DFT results

monoclinic ReMo2PtTe8 in P2/m; rev-vdW-DF2; mean distance from the Re site to its 6 nearest neighbours 2.681 Å